* hexagonal SrCu2Al3 in #191, with the lattice vectors of SrAg2Al3: DFT-r2SCAN density of states within about 0.2 eV of the Fermi level 0.318 states/eV per atom, Drude plasma energy (mean over directions) 5.216 eV, Drude plasma energy (in the basal plane) 5.132 eV, Drude plasma energy (along c) 5.380 eV, resistivity times mean free path, ρλ (mean over directions) 15.86 10⁻¹⁶ Ω m², resistivity times mean free path, ρλ (in the basal plane) 16.04 10⁻¹⁶ Ω m²
* Ba3LaO4 in I4/mmm: DFT-HSE06 density of states within about 0.2 eV of the Fermi level 0.197 states/eV per atom
* tetragonal TiNbGa6 in #123, with the lattice vectors of TiNbAl6: DFT-HSE06 density of states within about 0.2 eV of the Fermi level 0.197 states/eV per atom
* TiVMoCu in F-43m: DFT-r2SCAN density of states within about 0.2 eV of the Fermi level 1.164 states/eV per atom, mean Fermi velocity 2.740 10⁵ m/s, Drude plasma energy (mean over directions) 4.205 eV, resistivity times mean free path, ρλ (mean over directions) 8.033 10⁻¹⁶ Ω m²
* rhombohedral ZnPbAs2 in #160, with the lattice vectors of ZnSnAs2: v2-sregTM density of states within about 0.2 eV of the Fermi level 0.106 states/eV per atom
* cubic ZrNi4Sn in #216: DFT-HSE06 density of states within about 0.2 eV of the Fermi level 0.740 states/eV per atom
* HfCuAl in Immm: DFT-r2SCAN density of states within about 0.2 eV of the Fermi level 0.645 states/eV per atom, Drude plasma energy (mean over directions) 4.405 eV, resistivity times mean free path, ρλ (mean over directions) 11.80 10⁻¹⁶ Ω m²
* rhombohedral Ge3Pb5 in #160: mTASK density of states within about 0.2 eV of the Fermi level 0.175 states/eV per atom
* Sn7Si in R3m, +0.75% biaxial strain in the (11-20) plane: optB88-vdW density of states within about 0.2 eV of the Fermi level 0.087 states/eV per atom
* cubic Pt3Rh in #221: HSE12 density of states within about 0.2 eV of the Fermi level 1.215 states/eV per atom, mean Fermi velocity 4.135 10⁵ m/s
* rhombohedral ordered CaMg1.5Zn0.5 in #166: HSEsol density of states within about 0.2 eV of the Fermi level 0.602 states/eV per atom
* InAl3Sb4 in I4/mmm: DFT-HSE06 density of states within about 0.2 eV of the Fermi level 0.505 states/eV per atom
* tetragonal MgScZr2 in #99: DFT-PBEsol density of states within about 0.2 eV of the Fermi level 1.141 states/eV per atom, mean Fermi velocity 2.009 10⁵ m/s, shear modulus (Hill average) 30.59 GPa, Young's modulus (Hill average) 79.78 GPa, elastic constant C11 117.5 GPa, elastic constant C12 31.36 GPa
* orthorhombic LaCuGa2Al in #44: DFT-PBEsol density of states within about 0.2 eV of the Fermi level 0.272 states/eV per atom, shear modulus (Hill average) 53.87 GPa, Young's modulus (Hill average) 134.7 GPa, Drude plasma energy (mean over directions) 4.317 eV, resistivity times mean free path, ρλ (mean over directions) 18.93 10⁻¹⁶ Ω m², Poisson's ratio (Hill average) 0.250
* α-Co in #194: DFT-r2SCAN density of states within about 0.2 eV of the Fermi level 0.774 states/eV per atom, spin polarisation near the Fermi level -67.99 %, largest spin moment on one atom 1.818 μB [expt.: ordered moment = 1.72 μB (for Co, 0 K, neutron diffraction)]
* orthorhombic MoNb2TaC4 in #47: DFT-r2SCAN density of states within about 0.2 eV of the Fermi level 0.400 states/eV per atom